formula & symmetry & theory & formation energy [eV per atom] \\
\hline
C₄H₅N₃Se₅ & P1̄, #2 & r²SCAN+D3(BJ) & 0.18 \\